DD-PBE0 on HSE06 geometries run on BN (space group F-43m, No. 216), hydrogen interstitial defect next to substitutional carbon on the boron site (H_i–C_B), +1 charge state, S = 1/2, near-C3v symmetry finished: total net spin on boron atoms = 0.11 electrons, total net spin on carbon atoms = 0.46 electrons, total net spin on hydrogen atoms = 0.11 electrons, total net spin on nitrogen atoms = 0.32 electrons